Calculated properties

Compound	Space group	Case	expt.	Theory	Remark	Result
tetragonal SrCu2SiS4	I-42m, tetragonal	Ge replacing Si (Ge_Si), 1 out of 4	undoped SrCu2SiS4 (trigonal): band gap = 3.04 eV	HISS	-	calculated widest gap near the Fermi level 2.886 eV; calculated gap between filled and empty levels 2.886 eV
BeSb2	C2/c	Te substituting for Sb (site 2 of 5), 1 in 32	-	HSE06 hybrid DFT	-	calculated widest gap near the Fermi level 0.398 eV; calculated gap between filled and empty levels 0.000 eV
monoclinic ordered Mg0.5Hg0.5Se	P21/m, monoclinic	neutral interstitial H (H_i), 32-atom simulation cell	-	HSE06 hybrid DFT	-	calculated widest gap near the Fermi level 0.986 eV; calculated gap between filled and empty levels 0.000 eV
spinel dimagnesium silicate	-	Mn replacing Si (Mn_Si), 1 out of 8	undoped Mg2SiO4 (forsterite, Pnma): band gap = 8.8 eV (298 K, approximate value)	HSE06 hybrid DFT	doubtful	calculated widest gap near the Fermi level 2.333 eV